Simulation summary

| Formula | Space group | Case | Theory | Remark | Result |
|---|---|---|---|---|---|
| antipolar orthorhombic (Pbca) Hf0.5Zr0.5O2 with Ti on 6.25% of the cation sites | - | clamped to the polar phase's (111) plane at -1% biaxial strain, in its own lowest orientation, one quasi-random Hf15Zr15Ti2O64 cell | DFT-LDA | not checked against measurements | energy relative to the polar Pca21 film -18.0 meV per formula unit |
| net ALD reaction TiBr4(g) + 4 SiH4(g) → TiSi2(s) + 8 H2(g) + 2 SiBr2(g) | - | - | optB88-vdW//rev-vdW-DF2 | this method missed its lab check, putting depositions too far uphill | electronic reaction energy 2.93 eV; reaction free energy with each gas at 1 bar (200 °C) -0.15 eV; reaction free energy with each gas at 1 bar (300 °C) -0.73 eV; reaction free energy with each gas at 1 bar (400 °C) -1.32 eV |
| wurtzite Al0.67Sc0.33N with Mg on 8.33% of the cation sites and Si on 8.33% of the cation sites | - | stress-free, one quasi-random Al24Sc16Si4Mg4N48 cell | HSE06 hybrid DFT | - | longitudinal sound speed along c at open circuit 8.61 km/s |
| product-side complex on the gas-phase ligand-exchange pathway from VOCl3 + Zn(C2H5)2 to VO(C2H5)Cl2 + Zn(C2H5)Cl | - | multiplicity: singlet | PBE0-D3(BJ)//ωB97X-D3(BJ) | not checked against measurements | enthalpy at 298 K relative to the separated reactants -90.5 kJ/mol |
| quartz (SiO2) | P3_221, no. 154 | beryllium-for-silicon substitution, under the most favourable growth conditions for the dopant, Δμ_Be = -4.91 eV and Δμ_Si = -6.86 eV relative to the elemental phases | r2SCAN with HSE06 band edges | an unsure finite-size correction; not checked against measurements | formation energy with Fermi level at valence band top (charge -2) 10.74 eV |
| otherwise clean Si(001)-2×1, strained by −3.0% in its plane | - | reaction BH2* → BH* + H* (decomposition of an adsorbed fragment; the group's H moves to a surface Si atom that is three or more bonds from its site, and its B atom bonds to a surface Si atom that is two bonds from its site) at the two atoms of one dimer (Si-BH2 and Si-H), 2.22 nm² cell | RPBE//r2SCAN+rVV10 | not checked against measurements; the surface rearranged as it relaxed | reaction energy (to the product, at the best site found) -0.63 eV |
| the gas-phase dissociative electron attachment e⁻ + NbI3 → NbI2 + I⁻ | - | - | PBE0-D3(BJ)//ωB97X-D3(BJ) | not checked against measurements | thermochemical threshold energy at 0 K 0.00 eV |
| (CH3)3CN adsorbed on Mo(111) | - | slab area 1.55 × 10⁻¹⁴ cm² per cell | r2SCAN+rVV10//rev-vdW-DF2 | not checked against measurements; a forced packing, past saturation | mean formation energy per adsorbate (5.8 per nm², against CH4(g), NH3(g) and H2(g)) 3.65 eV |
| SiHCl2* on the Ni-terminated δ-Ni2Si(100) surface (axes b < a < c) | - | - | RPBE//rev-vdW-DF2 | the same calculation in rev-vdW-DF2 missed its lab check | formation energy (against HCl(g), SiH4(g) and H2(g)) -2.33 eV |
| β-Ga2O3 | C2/m, no. 12 | hafnium-for-gallium substitution, q = +1, 6-fold coordinated Ga site, host Ga–O bond lengths 1.94–2.07 Å | r2SCAN meta-GGA | - | Bader charge of O (mean over 3 atoms 2.0 Å from the defect's centre) -1.30 e; Bader charge of O (mean over 3 atoms 2.1 Å from the defect's centre) -1.33 e; Bader charge of Ga (mean over 2 atoms 3.1 Å from the defect's centre) 2.00 e; Bader charge of Ga (mean over 2 atoms 3.2 Å from the defect's centre) 2.00 e; Bader charge of O (one atom 3.3 Å from the defect's centre) -1.30 e; Bader charge of Ga (mean over 2 atoms 3.3 Å from the defect's centre) 1.92 e |
| amorphous InGaZnO4 (a-InGaZnO4) | - | In atom (bonded to 5 O; 3.46 Å from the defect) at interstitial H (charge +1; as a hydroxyl; nearest metals Ga at 2.4 Å, Zn at 2.5 Å, In at 2.7 Å, Ga at 2.8 Å and In at 3.1 Å) | r2SCAN meta-GGA | not checked against measurements; a learned potential made the glass; without the cell's charged background, about 0.2 eV higher per unit of positive charge; with the core hole its sign may differ | initial-state In 1s binding-energy shift (relative to its element's mean in the defect-free film) 0.25 eV; initial-state In 1s binding-energy shift (relative to the same atom without the defect) 0.01 eV |
| pair of neutral Mo and Ta atoms in vacuum | - | lowest-energy electronic state found | scalar-relativistic r2SCAN | - | highest occupied orbital energy (0.8 Å apart) -2.49 eV; highest occupied orbital energy (0.9 Å apart) -2.72 eV; highest occupied orbital energy (1 Å apart) -2.82 eV; highest occupied orbital energy (1.1 Å apart) -2.89 eV; highest occupied orbital energy (1.2 Å apart) -2.97 eV; highest occupied orbital energy (1.3 Å apart) -3.11 eV |
| Ga substitutional at the Sn site of freestanding single-layer 1T-SnS2 | - | - | HSE06 hybrid DFT | a lower bound, as the guest's own compounds aren't counted; not checked against measurements | formation energy when neutral (Sn-rich, with Ga from solid Ga) 1.11 eV; formation energy when neutral (S-rich, with Ga from solid Ga) -0.25 eV |
| the gas-phase protolysis MoO2Cl2 + N2H4 → MoO2(NH2NH)Cl + HCl | - | - | CCSD(T)//ωB97X-D3(BJ) | the same calculation in ωB97M-V missed its lab check on activation energies; its basis overbinds saddles with such heavy atoms, so the barrier is probably too low | activation enthalpy at 298 K (from separated reactants, singlet path) 15.6 kJ/mol |
| gas-phase reaction TaBr5 + H2S → TaBr4(SH) + HBr | - | - | transition-state theory on ωB97M-V//PBE0-D3(BJ) | not checked against measurements; the barrier from the reactants' complex may be much higher | log10 of the rate per molecule in s⁻¹ under 100 Pa of the co-reactant (200 °C) -1.1; log10 of the rate per molecule in s⁻¹ under 100 Pa of the co-reactant (300 °C) -0.5; log10 of the rate per molecule in s⁻¹ under 100 Pa of the co-reactant (400 °C) 0.0 |
| ZrCl4(ads) on freestanding ML-MoS2 | - | adsorbed without dissociation, 0.72/nm² | RPBE-D3//r2SCAN+rVV10 | not checked against measurements | adsorption energy (negative if bound) -0.49 eV |